Calculated properties

- (110) ZnAl3 surface (P4/mmm), t_film = 6.0 Å: rMS-RPBEl near-Fermi-level density of states (DOS, window half-width ≈ 0.2 eV) 0.499 states/eV per atom
- (10-10) AuRhO2 surface (P63/mmc), t_film = 5.3 Å: HSE06 CBM depth below vacuum 4.33 eV
- (001) Au3Ag4 surface (C2/m), t_film = 12.5 Å: r2SCAN (remark: doubtful) near-Fermi-level density of states (DOS, window half-width ≈ 0.2 eV) 0.242 states/eV per atom
- (110) Zr3Mn2Zn surface (P4/mmm), t_film = 9.0 Å: PBEsol near-Fermi-level density of states (DOS, window half-width ≈ 0.2 eV) 1.140 states/eV per atom, DOS spin polarization near E_F -44.47 %, max. atomic spin moment m_s 2.183 Bohr magnetons
- Zn6Hg2S6TeSe (Imm2): HSE06 formation enthalpy -0.69 eV per atom
- BaScAu (P4/nmm), Zr dopant on a Sc site, 1 out of 8: r²SCAN+SOC near-Fermi-level density of states (DOS, window half-width ≈ 0.4 eV) 1.149 states/eV per atom
- Na2NiGaF7 (Imma), Pb substituting for Na (site 1 of 2), 1 in 8: r²SCAN+rVV10 (remark: not the ground state; doubtful: it includes the strain energy of another functional's geometry) energy of substitution 4.17 eV
- Ca2LaYGa4Ge4 (C2/m): MACE-MPA-0 (machine-learned potential) Θ_D (elastic) 306.5 K